crystal & case & functional & remark & result \\
\hline
vacuum-separated ZrO$_2$ (001) slab containing 6 cation planes and constructed from the nonpolar orthorhombic structure (space group Pbcn) & indexing cell 5.0 Å × 5.6 Å × 5.2 Å, H$_2$O uptake of 1 per 28 Å² per side & r2SCAN+rVV10 & not checked against measurements; the Pbcn crystal isn't quite a minimum; it may have no barrier to the lower form; only metastable & mean Bader charge of the cations in cation layer 1, counted inward from the surface and averaged over the two faces 2.65 e; mean Bader charge of the cations in cation layer 2, counted inward from the surface and averaged over the two faces 2.68 e; mean Bader charge of the cations in cation layer 3, counted inward from the surface and averaged over the two faces 2.68 e \\
a free-standing (111) film of 8 cation layers cut from non-polar orthorhombic (Pbcn) HfO2 & indexed on a 4.9 × 5.7 × 5.2 Å cell, bare & r2SCAN+rVV10 & not checked against measurements & mean Bader charge of the cations in cation layer 1, counted inward from the surface and averaged over the two faces 2.61 e; mean Bader charge of the cations in cation layer 2, counted inward from the surface and averaged over the two faces 2.67 e; mean Bader charge of the cations in cation layer 3, counted inward from the surface and averaged over the two faces 2.67 e; mean Bader charge of the cations in cation layer 4, counted inward from the surface and averaged over the two faces 2.67 e \\
substrate-free Hf$_{0.5}$Zr$_{0.5}$O$_2$ film 8 cation layers thick, cut parallel to the (011) plane of the monoclinic P21/c crystal & interleaved Hf and Zr planes, each face modified by 1 replacement(s) of one O with 2 F per 38 Å² cell & r2SCAN+rVV10 & not checked against measurements & average Bader charge on the cations of cation plane 1, counting from the surface of higher vacuum energy 2.67 e; average Bader charge on the cations of cation plane 2, counting from the surface of higher vacuum energy 2.67 e; average Bader charge on the cations of cation plane 3, counting from the surface of higher vacuum energy 2.66 e; average Bader charge on the cations of cation plane 4, counting from the surface of higher vacuum energy 2.66 e; average Bader charge on the cations of cation plane 5, counting from the surface of higher vacuum energy 2.66 e; average Bader charge on the cations of cation plane 6, counting from the surface of higher vacuum energy 2.66 e \\
free-standing wurtzite (P6_3mc) ZnO(11-20) slab with 10 cation layers & each surface carrying 2 added H$_2$O per 29 Å² & r2SCAN+rVV10 & not checked against measurements; sensitive to the arrangement of H & average Bader charge on the cations of cation plane 1, counting from the surface of higher vacuum energy 1.30 e; average Bader charge on the cations of cation plane 2, counting from the surface of higher vacuum energy 1.27 e; average Bader charge on the cations of cation plane 3, counting from the surface of higher vacuum energy 1.27 e; average Bader charge on the cations of cation plane 4, counting from the surface of higher vacuum energy 1.27 e; average Bader charge on the cations of cation plane 5, counting from the surface of higher vacuum energy 1.27 e; average Bader charge on the cations of cation plane 6, counting from the surface of higher vacuum energy 1.27 e \\
free-standing rs-MgO(100) (bulk space group Fm-3m, thickness of 8 cation layers) & 2×2 in-plane cell, uptake of 1 NH$_3$ per face per 35 Å² & r2SCAN+rVV10 & not checked against measurements & mean Bader charge of the cations in cation layer 1, counted inward from the surface and averaged over the two faces 1.67 e; mean Bader charge of the cations in cation layer 2, counted inward from the surface and averaged over the two faces 1.67 e; mean Bader charge of the cations in cation layer 3, counted inward from the surface and averaged over the two faces 1.67 e; mean Bader charge of the cations in cation layer 4, counted inward from the surface and averaged over the two faces 1.67 e \\
a free-standing (001) film of 2 cation layers cut from α-PbO2-type (Pbcn) GeO2 & indexed on a 4.3 × 5.3 × 4.8 Å cell, bare & r2SCAN+rVV10 & not checked against measurements; the film left that phase as it relaxed, and what it became depends on the search & mean Bader charge of the cations in cation layer 1, counted inward from the surface and averaged over the two faces 2.48 e \\
a free-standing (100) film of 3 cation layers cut from brookite (Pbca) TiO2 & indexed on a 9.2 × 5.4 × 5.1 Å cell, bare & r2SCAN+rVV10 & not checked against measurements & average Bader charge on the cations of cation plane 1, counting from the surface of higher vacuum energy 2.23 e; average Bader charge on the cations of cation plane 2, counting from the surface of higher vacuum energy 2.34 e; average Bader charge on the cations of cation plane 3, counting from the surface of higher vacuum energy 2.24 e \\
free-standing wurtzite (P6_3mc) GaN(10-10) slab with 6 cation layers & 2×1 in-plane cell, uptake of 2 HF per face per 33 Å² & r2SCAN+rVV10 & not checked against measurements & mean Bader charge of the cations in cation layer 1, counted inward from the surface and averaged over the two faces 1.70 e; mean Bader charge of the cations in cation layer 2, counted inward from the surface and averaged over the two faces 1.62 e; mean Bader charge of the cations in cation layer 3, counted inward from the surface and averaged over the two faces 1.62 e \\
8-cation-layer α-Al$_2$O$_3$(01-12) slab (corundum, R-3c) in vacuum & indexing cell 4.8 Å × 4.8 Å × 13.0 Å, HCl uptake of 1 per 24 Å² per side & r2SCAN+rVV10 & not checked against measurements & mean Bader charge of the cations in cation layer 1, counted inward from the surface and averaged over the two faces 2.51 e; mean Bader charge of the cations in cation layer 2, counted inward from the surface and averaged over the two faces 2.52 e; mean Bader charge of the cations in cation layer 3, counted inward from the surface and averaged over the two faces 2.52 e; mean Bader charge of the cations in cation layer 4, counted inward from the surface and averaged over the two faces 2.52 e \\
(-201)-oriented freestanding β-Ga$_2$O$_3$ (C2/m) film 6 cation layers thick & indexed using lattice parameters 12.2, 3.0 and 5.8 Å, 2×1 simulation cell, 2 NH$_3$ per 45 Å² added to each of the two surfaces & r2SCAN+rVV10 & not checked against measurements & mean Bader charge of the cations in cation layer 1, counted inward from the surface and averaged over the two faces 1.93 e; mean Bader charge of the cations in cation layer 2, counted inward from the surface and averaged over the two faces 1.95 e; mean Bader charge of the cations in cation layer 3, counted inward from the surface and averaged over the two faces 1.95 e \\
free-standing (100) film of 2 cation layers cut from body-centred tetragonal (P42/mnm) AlN & indexed with a = 5.3 Å, b = 5.3 Å, c = 3.1 Å, no adsorbates & r2SCAN+rVV10 & not checked against measurements; the film left that phase as it relaxed, and what it became depends on the search & mean Bader charge of the cations in cation layer 1, counted inward from the surface and averaged over the two faces 2.41 e \\